Calculated properties

PBE gives Hf2ZrMoO8 (space group Amm2) a lattice constant a of 3.570 Å, a lattice constant b of 7.165 Å, a lattice constant c of 10.28 Å, a density of 8.492 g/cm³ and a mean distance to the nearest neighbour of 2.081 Å.

PBE gives YFe6Al6 (space group Immm, No. 71) a lattice constant a of 4.987 Å, a lattice constant b of 8.504 Å and a lattice constant c of 8.630 Å.

PBE gives dhcp aluminum (space group P6_3/mmc, No. 194) a lattice constant a of 2.856 Å, a lattice constant c of 9.388 Å, a density of 2.702 g/cm³ and a mean distance to the nearest neighbour of 2.856 Å. Experiment gives Al (Fm-3m) a density of 2.7 g/cm³ (cast).

PBEsol predicts that CoCuAl (space group Pmmm, No. 47) has a lattice constant a of 2.582 Å, a lattice constant b of 4.027 Å, a lattice constant c of 12.24 Å, a density of 5.849 g/cm³ and a mean distance to the nearest neighbour of 2.374 Å.